{"compound": "LaMgZn", "space_group": "P-62m", "system": "(11-21) slab, terminated by MgZn over La", "method": "r2SCAN", "E_vac − E_F [eV]": 3.50}
{"compound": "NiAs-type PtSn", "space_group": "P63/mmc", "system": "(10-11) surface, ending in Sn over Pt", "method": "r2SCAN", "E_vac − E_F [eV]": 4.45}